Computed values

With MACE-MPA-0 (machine-learned potential), we obtain for Mg4Sc5Ni [P4/mmm] (+2% uniaxial strain along [001], other dimensions held) a strain energy of 1.467 meV atom⁻¹ and a σ (uniaxial, tension positive) of 1.056 GPa.
With PBEsol, we obtain for Lu2C2N4O [C2/c] (biaxially strained by -0.5% in the (001) plane) a strain energy of 0.605 meV atom⁻¹ and a ⟨σ_∥⟩ (tension positive) of -1.212 GPa.
With r2SCAN, we obtain for Ti2ZrBa3O9 [Pmm2] (biaxially strained by +2% in the (010) plane) a strain energy of 7.743 meV atom⁻¹ and a ⟨σ_∥⟩ (tension positive) of 4.644 GPa.
With HSE06, we obtain for GaRhLi2 [F-43m] (biaxially strained by -2.4% in the (001) plane) (remark: doubtful) a strain energy of 1.386 meV atom⁻¹.
With PET-OMat-S (machine-learned potential), we obtain for Ir3Te4 [R-3m] (biaxially strained by -0.8% in the (11-20) plane) a strain energy of 0.705 meV atom⁻¹ and a ⟨σ_∥⟩ (tension positive) of -0.655 GPa.
Calculations on In2Te3 [Cmc21] (-0.5% biaxial strain in the (001) plane) with rev-vdW-DF2 yield a strain energy of 0.315 meV atom⁻¹ and a ⟨σ_∥⟩ (tension positive) of -0.282 GPa.
Calculations on C14H14N4O6 [P-1] (+1.5% [100] uniaxial strain) with r2SCAN+D3(BJ) yield a strain energy of 0.076 meV atom⁻¹ and a σ (uniaxial, tension positive) of 0.169 GPa.
With PBEsol, we obtain for ST12 Ge (+1% biaxial (001) strain at constant perpendicular cell length) a strain energy of 2.133 meV atom⁻¹ and a ⟨σ_∥⟩ (tension positive) of 1.680 GPa.